compound  case  method  remark  relative stability of substitutional Ge (energy above the lowest-energy Ge state there) [eV]  energy of the Ge–vacancy complex on Ir sites above the most stable Ge configuration there [eV]
Ge diffusion along the coincidence interface of Ir(111) with O-terminated α-quartz SiO2(0001)  matched at 13:4 surface cells, rotated by 13.9°, SiO2 strained by -0.4% and -0.4%  PBEsol  the same calculation in r2SCAN missed its lab check; an idealized interface  0.08  0.13